DFT results

AgAu5 (space group #155) by r²SCAN => V/N 18 Å3/atom
Mg2Hf5B8 (space group P-3m1) by r²SCAN => magnetic moment per atom 0.0 Bohr magnetons per atom
HgAsP (space group #160) by HSE => computed lowest direct bandgap 1.57 eV
Mo2SiS6 (space group #35), point defect Ta_{Mo} by the study of a defect in HSE06 (with r2SCAN+rVV10's lattice and size correction) => HSE06 acceptor ionisation energy of the defect, measured from the top of the valence band 0.45 eV, distance of the deepest charge transition level from the closer band edge, calculated with HSE06 0.45 eV
Zn2Ta2O7 (space group #15) by r2SCANh => computed E_g 4.2 eV
Ba4O(O2)3 (space group #12) by r²SCAN => V/N 18 Å3/atom
Ta2Nb4SbS7 (space group #6), point defect He_{i} by r²SCAN => interstitial helium binding energy 0.00 eV, volume occupied by a single inserted He atom 0.3 Å3, change in total magnetic moment of the cell on adding one He atom 0.00 μ_B
Pm3BiO6 (space group Ia-3) by the study of doping limits (r2SCAN, against HSE06's band edges) => p-type doping limit above the VBM 0.03 eV, n-type pinning energy below the CBM 1.74 eV
alpha-Sr3(PO4)2(0001), against: SiC by band alignment (HSE06, as a correction to r2SCAN) => CBO with respect to cubic SiC (HSE06) 6.39 eV, hole barrier height Φ_h from cubic-phase SiC (HSE06) -1.22 eV, lower of the HSE06 electron and hole injection barriers from cubic SiC at the lowest-energy surface -1.22 eV
Y2Zn3N4 (space group P21/m) by r²SCAN => G-modulus 75 GPa, tensile modulus 192 GPa
Hf3GaC (space group Cmcm), (010) surface by RPBE => E_ads(H) from RPBE -1.03 eV
Li2Ta7Se12 (space group #162) by r²SCAN => V/N 20 Å3/atom
Ag8InAl6TcF32 (space group P-1) by r²SCAN => crystal density 5.20 g/cm3, energy relative to the most stable decomposition products 63 meV atom⁻¹, E_coh 4.42 eV atom⁻¹
TlAlAs2S5 (space group P1), Ge on As's site by derived from HSE06, and from the study of a defect (r2SCAN, against HSE06's band edges) => distance from the dopant's acceptor transition level to the nearer of the VBM and CBM 1.19 eV
BaCa2H6(10-10) (space group #189) by r²SCAN => E_surf 0.5 J m⁻²
Ti4AlSnB3N (space group P-6m2) by r²SCAN => bulk elastic modulus 162 GPa
V16Si16As15Te(001) (space group #99) by r²SCAN => E_surf 0.6 J m⁻²
Li4WO5 (space group #2) by r2SCAN+U => crystal density 5.46 g/cm3, energy relative to the most stable decomposition products -48 meV atom⁻¹
Ti3TaNi12 (space group #187) by r²SCAN => bulk elastic modulus 221 GPa
BaSr9Be4Ti2N12 (space group #11) by r²SCAN => crystal density 4.34 g/cm3, energy relative to the most stable decomposition products 23 meV atom⁻¹, E_coh 4.72 eV atom⁻¹
CsRh6Al4Te2 (space group #123) by r²SCAN => formation energy from the elements -0.9 eV atom⁻¹
RbScW2O8(010) (space group #13) by r2SCAN+rVV10 => ionization potential (semilocal DFT) 7.00 eV, semilocal EA 3.37 eV
Pd3AgSn4 (space group #194) by r²SCAN => magnetic moment per atom 0.0 Bohr magnetons per atom
Au3NbTe4 (space group #215) by r2SCAN+rVV10 => crystal density 8.29 g/cm3, energy relative to the most stable decomposition products 1 meV atom⁻¹, E_coh 3.77 eV atom⁻¹